Calculated properties

Formula, Space group, Method, Result
SrYPdSe3, Cmcm, r2SCAN meta-GGA, "ħω_p (intraband, unscreened) 1.91 eV; minimum unscreened plasma energy over polarizations 1.25 eV; lowest plasmon energy 1.32 eV; width of the transparency window above the plasmon 0.00 eV; solar absorptance at zero transmittance 73 %; light transmittance τ_v of a 10 nm layer 72 %"
Ag2Au5Zn2In, P4/mbm, r2SCAN meta-GGA, volume-specific absorption cross-section σ_abs/V of a small sphere in H₂O (400–700 nm) 17 μm²/μm³; volume-specific absorption cross-section σ_abs/V of a small sphere in H₂O (700–1350 nm) 2.2 μm²/μm³
Mg2Pt3In2, R-3m, r2SCAN meta-GGA, rigidity modulus 48.7 GPa; modulus of elasticity 129 GPa; ν 0.32; ρ 11.1 g cm⁻³; modulus of hydrostatic compression 118 GPa; A^U 0.14
LaMg2Zn4, I4/mmm, r2SCAN meta-GGA, average volume of lanthanum atoms by Bader partitioning 23.4 Å^3; average volume of magnesium atoms by Bader partitioning 6.8 Å^3; average volume of zinc atoms by Bader partitioning 24.6 Å^3
Ba3Th2PuN6, C2/m, r2SCAN meta-GGA, DOS at the Fermi level 0.014 per eV per atom
monoclinic Co₂Ni₃Rh, C2/m, r²SCAN+SOC, anisotropy constant K 0.50 MJ/m³; magnetic anisotropy energy (MAE) 0.043 meV per magnetic atom; anisotropy field 1.0 T; κ (magnetic hardness) 0.65; upper bound on (BH)_max 297 kJ/m³; spin-only magnetisation 1.22 T
Cr2NbSe6, C2/m, r²SCAN+rVV10, Cr–Se nearest-neighbor distance 2.49 Å; Nb–Se nearest-neighbor distance 2.56 Å
tetragonal Mg₂ZrAg₃, P4/mmm, r2SCAN meta-GGA, DOS at the Fermi level 0.44 per eV per atom
triclinic C₉H₁₃N₄NdO₉, P1̄, r²SCAN+rVV10, elastic stiffness C24 -8.6 GPa; elastic stiffness C25 1.3 GPa; elastic stiffness C26 16.5 GPa; elastic stiffness C34 -15.9 GPa; elastic stiffness C35 13.5 GPa; elastic stiffness C36 -1.9 GPa
hexagonal ordered Hf₂In₀.₅Ga₀.₅P, P6̄m2, r2SCAN meta-GGA, DOS at the Fermi level 0.33 per eV per atom
monoclinic Tl₂CeAs₂O₆, C2/m, r²SCAN+rVV10, E above hull 51 meV per atom; atomisation energy per atom 4.76 eV per atom; ρ 6.97 g cm⁻³; E_form (SOC) -1.800 eV per atom
rhombohedral YSc₂Pd₄Ga, R3̄m, r2SCAN meta-GGA, average Bader charge of Y 1.70 e; average Bader charge of Sc 1.59 e; average Bader charge of Pd -1.28 e; average Bader charge of Ga 0.24 e
orthorhombic Ca₂Pt₅Si₃, Ibam, r2SCAN meta-GGA, Fermi-level DOS including spin-orbit effects 0.50 per eV per atom; atomization energy per atom with SOC 5.37 eV per atom
Zr2TiNi3PdAs4, Pm, r2SCAN meta-GGA, number of electrons in occupied 4d states per Pd atom 9.2; occupied Pd 4d band center relative to the Fermi level -3.82 eV; number of electrons in occupied 4s states per As atom 1.6; occupied As 4s band center relative to the Fermi level -12.17 eV; number of electrons in occupied 4p states per As atom 3.8; occupied As 4p band center relative to the Fermi level -4.33 eV
Sc2Fe9Al8, R-3m, r2SCAN meta-GGA, local magnetic moment on Sc -0.39 μB
Ti2Pt2Ag, P4/mbm, r2SCAN meta-GGA, principal component of the electric field gradient at the titanium site 4.24 ×10²¹ V/m²; asymmetry parameter of the electric field gradient at Ti 0.85; unsigned quadrupole coupling constant (QCC) of Ti 25.3 MHz; highest NQR transition frequency for Ti 5.01 MHz; principal component of the electric field gradient at the silver site 10.2 ×10²¹ V/m²; asymmetry parameter of the electric field gradient at Ag 0.00
monoclinic C₂H₈MnN₁₀, P2₁, r²SCAN+rVV10, average Bader charge of Mn 1.57 e; average Bader charge of C 0.25 e; average Bader charge of N -0.35 e; average Bader charge of H 0.18 e
cubic Pb₂Rh₂O₇, Fd3̄m, r2SCAN meta-GGA, formation energy per atom -1.11 eV per atom
orthorhombic La₃Zn₂Al₃, Cmcm, r2SCAN meta-GGA, Zn–Al nearest-neighbor distance 2.68 Å; La–Zn nearest-neighbor distance 3.19 Å; La–Al nearest-neighbor distance 3.20 Å
hexagonal Nb₃PoCl₇, P6₃mc, r²SCAN+rVV10, formation energy per atom -1.48 eV per atom
tetragonal Ba₂SrCaPd, P4/mmm, r2SCAN meta-GGA, R(450 nm) 35 %; R(550 nm) 57 %; R(633 nm) 61 %; R(650 nm) 60 %
Cs4FeO4, P21/c, r²SCAN+U, Pugh's ductility index (B/G) 2.38; longitudinal acoustic velocity 2.72 km/s; shear sound velocity 1.41 km/s; average acoustic velocity 1.58 km/s; Debye characteristic temperature 163 K; minimum phonon thermal conductivity 0.37 W/(m K)
orthorhombic TiCr₂B₄, Immm, r²SCAN+SOC, anisotropy constant K 0.13 MJ/m³; magnetic anisotropy energy (MAE) 0.025 meV per magnetic atom
monoclinic CoIr, Cm, r2SCAN meta-GGA, "resistivity × MFP, worst axis 11.9 ×10⁻¹⁶ Ω m²; spin polarization P of the electric current -7 %"
orthorhombic YCo₂SnC, Cmcm, r2SCAN meta-GGA, volume-specific absorption cross-section σ_abs/V of a small sphere in H₂O (400–700 nm) 15 μm²/μm³; volume-specific absorption cross-section σ_abs/V of a small sphere in H₂O (700–1350 nm) 4.9 μm²/μm³
Na3NpPu2Te6, C2/m, r²SCAN+rVV10, average volume per atom 32.5 Å3/atom
monoclinic CsScSiS₄, P2₁/m, r²SCAN+rVV10, Si–S nearest-neighbor distance 2.09 Å; Sc–S nearest-neighbor distance 2.55 Å; Cs–S nearest-neighbor distance 3.30 Å
tetragonal RbNbO(AsO₄)Cl, P4/nmm, r2SCAN meta-GGA, number of electrons in occupied 4p states per Rb atom 6.0; DOS-weighted average of E − E_VBM over occupied Rb 4p states -8.11 eV; number of electrons in occupied 4d states per Nb atom 2.6; DOS-weighted average of E − E_VBM over occupied Nb 4d states -3.30 eV; number of electrons in occupied 4s states per As atom 0.5; DOS-weighted average of E − E_VBM over occupied As 4s states -8.88 eV
monoclinic RbAuH₄, C2/c, r2SCAN meta-GGA, Au–H nearest-neighbor distance 1.63 Å; Rb–H nearest-neighbor distance 2.96 Å
tetragonal Ni₁₄GaSi, P4/mmm, r2SCAN meta-GGA, average volume per atom 10.7 Å3/atom
C15H9F5N2O, P-1, r²SCAN+rVV10, m_e* 3.80 m_e
orthorhombic Ca₆Si₂Sb, Immm, r2SCAN meta-GGA, "ħω_p (intraband, unscreened) 0.95 eV; lowest plasmon energy 12.09 eV; solar absorptance at zero transmittance 59 %; light transmittance τ_v of a 10 nm layer 37 %; width of the hyperbolic frequency range 0.00 eV; mean imaginary dielectric constant ε₂ due to interband transitions at wavelengths of 800 to 2500 nm 9.8"